First-principles data

| Crystal | Space group | System | Method | Remark | Result |
|---|---|---|---|---|---|
| Ca3ZnMnO6 | R-3c | In substituting for Zn, 1 in 4 | DFT-PBEsol | not the ground state | net spin moment of the cell 11 μB; largest spin moment on one atom 2.352 μB |
| Al₄Co₈NbTi₃ | Pm-3m, #221 | - | MACE-MPA-0 (machine-learned potential) | - | shear modulus (Hill average) 88.27 GPa; Young's modulus (Hill average) 231.2 GPa; highest zone-centre vibration of the computed cell 359.6 cm⁻¹; energy of mixing from TiCo2Al and NbCo2Al in the Fm-3m structure -3.109 meV/atom; Poisson's ratio (Hill average) 0.310; longitudinal speed of sound in a polycrystal 6.891 km/s |